Simulation summary

* Ru2GeSi (100) surface (P21), 14.4 Å slab: DFT (PBEsol) (remark: doubtful: it includes the strain energy of another functional's geometry) surface energy 2.08 J/m2
* Ga4Te3SSe2 (P1): DFT (PBEsol) hole mass (harmonic mean over directions) 0.360 m_e, energy of mixing from Ga2S2Se and Ga2Te2Se in the Cc structure 11.38 meV/atom